Simulation summary

According to r2SCAN+rVV10, ScAgSb2 (P4/nmm) has a density of 7.33 g/cm^3, a cohesive energy E_c of 3.76 eV atom⁻¹ and a density of states at the Fermi level of 0.292 per eV per atom. At the r2SCAN+rVV10 level, monoclinic HgCd2BeTe4 (No. 4) shows a density of 6.32 g/cm^3, a formation energy with respect to competing phases of 26 meV/atom and a cohesive energy E_c of 2.55 eV atom⁻¹. According to r2SCAN, tetragonal Ba2Mn3Sb2O2 (No. 139) has a density of 6.00 g/cm^3, a formation energy with respect to competing phases of 8 meV/atom, a cohesive energy E_c of 4.21 eV atom⁻¹ and a density of states at the Fermi level of 0.16 per eV per atom. According to r2SCAN, ZrGe7 (P2/c) has a density of 5.80 g/cm^3, a formation energy with respect to competing phases of 68 meV/atom, a cohesive energy E_c of 4.27 eV atom⁻¹ and a density of states at the Fermi level of 0.13 per eV per atom.